{"compound": "Sc3RhC4", "space_group": "Immm", "method": "r2SCAN", "net spin moment [μB/atom]": 0.0}
{"compound": "orthorhombic RhPS", "space_group": "No. 29", "method": "r2SCAN", "V/N [Å³ per atom]": 15}
{"compound": "BiTaF6", "space_group": "C2/m", "method": "r2SCAN+rVV10", "calculated band gap E_g [eV]": 0.3}
{"compound": "rhombohedral Ti₄NbC₄N", "space_group": "No. 166", "method": "isotropic Eliashberg theory in PBEsol", "T_c (isotropic Migdal–Eliashberg) [K]": 1.1}
{"compound": "tetragonal BaAuH", "space_group": "No. 129", "method": "r2SCAN+rVV10", "ΔE_f [eV/atom]": -0.6}
{"compound": "tetragonal Lu₂SbO₂", "space_group": "No. 139", "method": "r2SCAN+rVV10", "ω_p,min over all directions [eV]": 0.36, "maximum plasma frequency over all directions [eV]": 6.18, "v_F (rms) [10⁵ m/s]": 12.36, "ρ × λ [10⁻¹⁶ Ω m²]": 23.8, "(ρλ)_min (best transport axis) [10⁻¹⁶ Ω m²]": 15.9, "transport spin polarisation P_t (negative for minority spin) [%]": 0.0}
{"compound": "trigonal CaIn₄P₄", "space_group": "No. 164", "method": "DD-r2SCANH with spin-orbit coupling", "smallest vertical gap relative to the band gap E_g, both from DD-r2SCANH [eV]": 0.00}
{"compound": "orthorhombic AcPdSn", "space_group": "No. 62", "method": "PBEsol, at 300 K with vibrations", "atomic volume at room temperature with phonon contributions (PBEsol) [Å³ per atom]": 25.58}